Simulation summary

At the GGA-PBEsol level, randomly placed interstitial O atoms in Al3Ti in I4/mmm (D022 structure, 3.1 per 100 lattice sites) shows a ρ of 3.43 g/cm^3 and a volume change relative to the perfect crystal with the same number of lattice sites (uncertainty at least 0.5 percentage points) of 1.5 %. At the r²SCAN on r²SCAN+rVV10 geometries level, a slab model of the tetragonal Hf0.5Zr0.5O2 (101) surface (P42/nmc, free-standing, 2 cation layers) (3.6 × 3.6 × 5.2 Å cell setting, Hf/Zr ordered in alternate layers, 4 O removed per 45 Å² of each surface and 2 F added per atom removed) (remark: not checked against measurements) shows a parent bulk phase energy with the monoclinic (P21/c) bulk set to zero of 114.1 meV per cation. According to HSE06-D3(BJ)//r²SCAN+rVV10, the reaction Zr(CH3)* + F* + Al(CH3)3(g) → Zr(CH3)2* + AlF(CH3)2(g) at a top Zr atom (originally bonded to 6 F) on β-ZrF4(100) (1.54 nm² cell) (remark: not checked against measurements) has a reaction energy for uptake of the ligand of 0.44 eV. At the DD-r²SCAN level, a molybdenum dopant on a silicon site (MoSi) in 4H-carborundum (Si(k) site, total magnetization 0 μ_B (q = +2) and 1 μ_B (q = +1)) shows a (+2/+1) double donor level above the valence band of 0.64 eV and a (+2/+1) double donor level below the conduction band of 2.86 eV. At the r²SCAN level, an O atom (bonded to 1 In and 2 Zn; 2.72 Å from the defect) at an O vacancy holding one H (charge +1; as H on metal; the missing O was bonded to 2 Ga and 1 Zn; nearest metals Zn at 2.0 Å, Ga at 2.5 Å, Ga at 3.3 Å, In at 3.6 Å and In at 3.7 Å) in low-density a-InGaZnO4 (ρ = 4.75 g/cm³) (remark: not checked against measurements; a learned potential made the glass; includes a lasting rearrangement of the glass; without the cell's charged background, about 0.2 eV higher per unit of positive charge; with the core hole its sign may differ) shows an initial-state oxygen 1s core-electron binding energy minus its mean value in the film without defects of 0.07 eV and an initial-state O 1s core-level shift (CLS) from the same atom's binding energy in the pristine structure of 0.31 eV. According to r²SCAN on HSE06 geometries, iron at an interstitial site (Fe_i) in monoclinic hafnium(IV) oxide (charge +1, spin 3/2, about Ci symmetry, nucleus: O with 4 Hf at 2.16 to 2.26 Å, 3.11 Å from the atom with the most spin, mean of 2 alike) (remark: the sign means little, as η is near 1) has an oxygen-17 quadrupole coupling constant (QCC) of 0.53 MHz. At the HSE06 + a hydrogenic model with r²SCAN's band mass level, interstitial Ta in wurtzite InN in P63mc (remark: an unsure finite-size correction; a lower state may be missing; spin-orbit coupling matters here, and is left out; less sure for a partly filled d or f shell; this method missed its lab check) shows a (+4/+3) transition level above the valence band of 0.59 eV, a (+4/+3) transition level below the conduction band of 0.09 eV, a (+3/+2) triple donor level above the valence band of 0.63 eV, a (+3/+2) triple donor level below the conduction band of 0.05 eV, a (+2/+1) double donor level above the valence band of 0.66 eV and a (+2/+1) double donor level below the conduction band of 0.02 eV. At the r²SCAN+rVV10 level, the band of the bend of OH bonded to Si (mixed with the Si-O stretch of OH bonded to Si; motion of the slab's own bonds; the highest in wavenumber of 4 such; one mode per cell) at the reacting site after the step O-H* + O-MoCl4* → (O)2MoCl3* + HCl (earlier: MoCl5 binds at O-H and loses Cl as HCl) on amorphous SiO2 with 4.1 OH/nm² (1.5 nm² supercell) (remark: not checked against measurements; one small patch, and a learned potential made the glass; the product may have lower forms) shows an infrared band strength per cell for out-of-plane polarisation of 2.4 km/mol. According to r²SCAN+rVV10, a shorted MIM capacitor with a wurtzite ZnO(0001) dielectric and Ir(111) electrodes (8 cation planes thick, fcc Ir strained to fit the film, abrupt single-domain model, at the interface that the polarization points toward) (remark: not checked against measurements) has a N_contacts/A for Zn(film)–Ir(electrode) of 25.9 per nm², a min. contact length (film Zn to electrode Ir) of 2.57 angstrom and a mean interfacial bond length between film Zn and electrode Ir of 2.75 angstrom. At the rev-vdW-DF2 on r²SCAN+rVV10 geometries level, one CH4 molecule in amorphous SiCN:H dielectric whose H atomic fraction is 21% (represented by Si46N32C26H28) (remark: not checked against measurements; the glass is a bond-switching model; for the intact gas, which may also react with the glass; in some cells counted from a lower form of the glass) shows an E_sol (most stable site, vs. free gas, < 0 if bound, median of 5 cells) of -0.29 eV. At the rev-vdW-DF2 level, surface-bound Al(CH3CH(CH2)CH3)3 on Al3Sc (111), Al/Sc-terminated (remark: this method missed its lab check) shows a surface binding energy of the adsorbate, Eb (negative if bound) of -1.57 eV and an E_form (ref. Al(s), CH4(g), H2(g)) of 6.23 eV. According to DLPNO-CCSD(T)/CBS//B3LYP-D4 plus ωB97M-V/SMD solvation, the reaction SiH3-OH + HF + H3O⁺ (Si–O cleavage, aq) (associative mechanism, 3 additional explicit waters, preformed etchant complex at 1 mol/L) (remark: this method missed its lab check; the change with temperature is unreliable) has a log10 of the reaction rate per bond in 1/s from the Eyring equation at 80 °C with the preassociated etchant complex at 1 M of 3.9. According to r²SCAN+rVV10//rev-vdW-DF2, N2H4(ads) → 2 NH2(ads) on Mo(110) with 8.9 preadsorbed Cl atoms per nm² (1.12 nm² surface supercell) (remark: not checked against measurements; the layer rearranges into a higher form than its reference, and a lower one may exist) has an energy change of the surface reaction, each species adsorbed on its own of -1.67 eV. According to RPBE//r²SCAN+rVV10, the reaction Cl(surface) + 1/2 F2(g) → F(surface) + 1/2 Cl2(g) on Si0.5Ge0.5(100)-(2×1) surface with one Cl on each dimer atom, after F has replaced 4.9 Cl per nm² (surface unit cell of 1.23 nm²) (remark: r2SCAN+rVV10 missed its lab check on metals; a rebuilt layer, which a real surface needn't reach; one random arrangement of the alloy) has an average reaction energy from zero to this coverage of -2.02 eV. At the HISS level, substitutional N at the O site in a-InGaZnO with In:Ga:Zn = 3:2:1 (O site originally coordinated by Zn (2.01 Å) and two In (2.04 and 2.10 Å)) (remark: a learned potential made the glass; not checked against measurements, and a related check on crystals missed; a single hole may be bound too weakly; one site in one model) shows an effective electron correlation energy (U) of -0.16 eV. At the r²SCAN with half a core hole level, an O atom (neighbours Ga at 1.82 Å (which has 4 O), In at 2.03 Å (5 O), Zn at 2.16 Å (5 O)) in amorphous oxide with a metal composition of In:Ga:Zn = 1:3:6 (defect-free, melt-quenched sample 1, broadened by 1 eV, energy scale aligned to the experimental peak of ZnO) (remark: not checked against measurements; a learned potential made the glass) shows a X-ray absorption cross-section σ at O K-edge peak 1 of 3 of 1.02 Mb, a σ_abs at O K-edge peak 2 of 3 of 0.76 Mb and a maximum cross-section of the 3rd of 3 peaks in the O K-edge absorption spectrum of 0.49 Mb.